| crystal | case | method | remark | result |
|---|---|---|---|---|
| slab model of the orthorhombic Pbcn Hf0.5Zr0.5O2 (100) surface (free-standing, 6 cation layers) | clean film at a biaxial strain of -1.5%, Hf planes alternating with Zr planes, indexed to a 4.9 × 5.7 × 5.2 Å bulk cell | r2SCAN+rVV10 | not checked against measurements; it may have no barrier to the lower form; only metastable | average metal–oxygen bond distance for O bonded to 2 cations on the side with the lower vacuum level 1.97 angstrom; average net charge from Bader partitioning for oxygen bonded to 2 cations at the surface with the lower vacuum energy level -1.20 e; average metal–oxygen bond distance for O bonded to 3 cations on the side with the lower vacuum level 2.18 angstrom; average net charge from Bader partitioning for oxygen bonded to 3 cations at the surface with the lower vacuum energy level -1.37 e; average metal–oxygen bond distance for O bonded to 4 cations on the side with the lower vacuum level 2.29 angstrom; average net charge from Bader partitioning for oxygen bonded to 4 cations at the surface with the lower vacuum energy level -1.39 e |
| slab model of the orthorhombic Pbcn ZrO2 (011) surface (free-standing, 12 cation layers) | Miller indices referred to a 5.0 × 5.6 × 5.2 Å cell, clean surface | r2SCAN+rVV10 | not checked against measurements; the Pbcn crystal isn't quite a minimum; the film left that phase as it relaxed, and what it became depends on the search | mean bond length of surface oxygen with 2 cation neighbours 2.01 angstrom; mean net Bader charge of surface O coordinated to 2 metal atoms -1.27 e; mean bond length of surface oxygen with 3 cation neighbours 2.13 angstrom; mean net Bader charge of surface O coordinated to 3 metal atoms -1.32 e |
| free-standing (101) slab of polar orthorhombic (Pca21) HfO2 with 8 cation layers | polar axis along c, N-for-O substitution on the positive face and H⁺ adsorption on the negative face, 1 of each per 36 Å² cell | r2SCAN+rVV10 | not checked against measurements | mean bond distance from O to its 2 nearest-neighbor cations at the surface the polarization points away from 1.97 angstrom; mean net atomic charge from Bader analysis for oxygen bonded to 2 cations on the face at the negative end of the polarisation -1.25 e; mean bond distance from O to its 3 nearest-neighbor cations at the surface the polarization points away from 2.13 angstrom; mean net atomic charge from Bader analysis for oxygen bonded to 3 cations on the face at the negative end of the polarisation -1.32 e; mean metal–OH distance for OH bonded to 2 metal atoms at the negative polar face 2.22 angstrom; mean q_Bader of OH bound to 2 cations (P− surface) -0.70 e |
| a free-standing (100) film of 5 cation layers cut from rutile (P42/mnm) GeO2 | bare | r2SCAN+rVV10 | not checked against measurements | mean bond length of surface oxygen with 2 cation neighbours 1.81 angstrom; mean net Bader charge of surface O coordinated to 2 metal atoms -1.17 e; mean bond length of surface oxygen with 3 cation neighbours 1.93 angstrom; mean net Bader charge of surface O coordinated to 3 metal atoms -1.27 e |
| a free-standing (001) film of 6 cation layers cut from α-PbO2-type (Pbcn) SnO2 | indexed on a 4.7 × 5.7 × 5.2 Å cell, bare | r2SCAN+rVV10 | not checked against measurements | mean bond length of surface oxygen with 2 cation neighbours 1.99 angstrom; mean net Bader charge of surface O coordinated to 2 metal atoms -1.19 e; mean bond length of surface oxygen with 3 cation neighbours 2.13 angstrom; mean net Bader charge of surface O coordinated to 3 metal atoms -1.26 e |